Sr₂FeSbO₆ (C2/m), (100) slab by band alignment (HSE06, as a correction to r2SCAN+rVV10) (remark: from the mean of two faces 2.2 eV apart; about 0.9 eV more on a face of like energy) → lower of the HSE06 electron and hole injection barriers from InP -0.08 eV
Ba₃OsN₃ (P6₃/m), (0001) slab by band alignment (HSE06, as a correction to r2SCAN+rVV10) → lower of the HSE06 electron and hole injection barriers from InP -3.00 eV, HSE06 valence band offset (hole barrier) from InP at the most stable surface -3.00 eV, E_CBM − E_CBM(InP) for the most stable facet in HSE06 2.08 eV
Ag2CdGeS4 (Pmn21), (010) surface by band alignment (HSE06, as a correction to r2SCAN+rVV10) → lower of the HSE06 electron and hole injection barriers from InP -0.18 eV, HSE06 valence band offset (hole barrier) from InP at the most stable surface 0.55 eV, E_CBM − E_CBM(InP) for the most stable facet in HSE06 -0.18 eV